[HSE06] rhombohedral CaPdH6 (space group R-3m, no. 166): volumetric mass density = 3.425 g/cm³, average nearest-neighbour interatomic distance = 1.729 Å, a-axis length = 4.621 Å, c = 12.00 Å, ⟨dNN⟩ (Ca site, 12-fold coordination) = 2.556 Å
[r2SCAN] tetragonal CuAuSn (space group P4/nmm, no. 129): volumetric mass density = 10.79 g/cm³, average nearest-neighbour interatomic distance = 2.668 Å, a-axis length = 4.548 Å, c = 5.643 Å, ⟨dNN⟩ (Au site, 4-fold coordination) = 2.652 Å
[r2SCAN] tetragonal CsRb3S2 (space group P-4m2, no. 115): volumetric mass density = 3.076 g/cm³, average nearest-neighbour interatomic distance = 3.401 Å, a-axis length = 5.573 Å, c = 7.881 Å, ⟨dNN⟩ (S site, 8-fold coordination) = 3.413 Å
[r2SCAN] rhombohedral SrNiAuAg (space group R3m, no. 160): volumetric mass density = 8.286 g/cm³, average nearest-neighbour interatomic distance = 2.686 Å, a-axis length = 4.496 Å, c = 15.49 Å, ⟨dNN⟩ (Ag site, 6-fold coordination) = 2.651 Å